DFT results

Within DFT (LDA), ordered W0.2Mo0.8 (C2/m, No. 12) is found to have a N(E) within ~0.2 eV of E_F of 0.624 states/eV per atom.